chalcopyrite copper indium telluride, manganese dopant on a copper site, substitution level 1/10 by SOGGA11 (remark: doubtful: it includes the strain energy of another functional's geometry) -> ΔE_sub 0.43 eV
AuPd₈Ca₃ (space group R3m), copper dopant on a gold site, substitution level 1/4 by DFT (r2SCAN) -> ΔE_sub 0.87 eV
SnCdCu₂S₂Se₂ (space group C2), gallium dopant on a tin site, substitution level 1/4 by hybrid DFT (HSE06) -> ΔE_sub -0.12 eV
In3AlAs4 (space group Pm), Ge substituting for Al (site 1 of 2), 1 in 4 by r2SCAN+D3(BJ)-ATM (remark: doubtful) -> ΔE_sub 1.58 eV
ordered Ge₁.₅Si₅.₅C (space group P1), phosphorus dopant on a carbon site (next to 4 Si), substitution level 1/4 by PET-OMAD-S (machine-learned potential) -> ΔE_sub -1.33 eV
cubic SrTiO3 (space group Pm-3m), Br substituting for O, 1 in 24 by DFT (r2SCAN) -> ΔE_sub 6.12 eV
BiAu₂In (space group Pmmn), lead dopant on an indium site, substitution level 1/8 by vdW-DF-C09 (remark: doubtful: it includes the strain energy of another functional's geometry) -> ΔE_sub 0.44 eV
Pd₁₂ZrSc₃ (space group P4/mmm), titanium dopant on a scandium site (site 2 of 2), substitution level 1/6 by DFT-PBEsol -> ΔE_sub 0.63 eV
Fe₈Mo₃Sc (space group P3m1), vanadium dopant on a molybdenum site (next to 12 Fe and 4 Mo), substitution level 1/9 by PET-OMat-S (machine-learned potential) -> ΔE_sub -0.13 eV
Cd2HgSe2Te (space group Imm2), As substituting for Te, 1 in 5 by BEEF-vdW (remark: doubtful: it includes the strain energy of another functional's geometry) -> ΔE_sub 1.28 eV
Au₄MnHf (space group P4/mmm), scandium dopant on a hafnium site, substitution level 1/4 by PET-OMat-S (machine-learned potential) -> ΔE_sub -0.68 eV
ruthenium trioxide (RuO₃) (space group P6₃22), chlorine dopant on an oxygen site, substitution level 1/18 by r2SCAN+rVV10 (remark: doubtful: it includes the strain energy of another functional's geometry) -> ΔE_sub 0.84 eV
ordered Sr₀.₅Ca₀.₅Ag (space group P4/mmm), potassium dopant on a strontium site, substitution level 1/8 by DFT (r2SCAN) -> ΔE_sub 0.80 eV
Al₄AgAu₃La₂ (space group C222), lead dopant on an aluminum site (site 2 of 3), substitution level 1/12 by BEEF-vdW (remark: doubtful: it includes the strain energy of another functional's geometry) -> ΔE_sub 1.16 eV
W₃TaS₆Se₂ (space group Pmm2), arsenic dopant on a selenium site, substitution level 1/4 by DFT (LDA) (remark: doubtful: it includes the strain energy of another functional's geometry) -> ΔE_sub 1.60 eV
Pd₂Ta (space group Immm), gold dopant on a palladium site, substitution level 1/18 by DFT (r2SCAN) -> ΔE_sub 0.35 eV
V₂Nb (space group Fd3̄m), tungsten dopant on a niobium site, substitution level 1/8 by hybrid DFT (HSE06) (remark: doubtful: it includes the strain energy of another functional's geometry) -> ΔE_sub -0.30 eV
Sn₂Fe₃Ge (space group P6/mmm), arsenic dopant on a germanium site, substitution level 1/6 by DFT-PBEsol (remark: not the ground state) -> ΔE_sub 0.28 eV
CuZr₄Mg (space group P4/mmm), aluminum dopant on a magnesium site, substitution level 1/4 by r2SCAN+SOC -> ΔE_sub -0.66 eV
Sn₂Cu₉Sb (space group C2/m), silver dopant on a copper site (site 1 of 4), substitution level 1/36 by DFT (LDA) (remark: doubtful: it includes the strain energy of another functional's geometry) -> ΔE_sub 0.21 eV
vanadium disilicide (VSi₂) (space group P3₂12), zinc dopant on a silicon site, substitution level 1/18 by DFT (LDA) (remark: doubtful: it includes the strain energy of another functional's geometry) -> ΔE_sub 1.10 eV
AlMgCa (space group P6̄2m), germanium dopant on an aluminum site (next to 6 Ca and 3 Mg), substitution level 1/9 by DFT (r2SCAN) -> ΔE_sub -1.43 eV
ordered CuBS₁.₅Se₀.₅ (space group C2), arsenic dopant on a sulfur site (site 2 of 2), substitution level 1/12 by DFT-PBEsol -> ΔE_sub 1.69 eV
Mg3Au2In (space group Pmc21), Pb substituting for In, 1 in 4 by hybrid DFT (HSE06) -> ΔE_sub 0.39 eV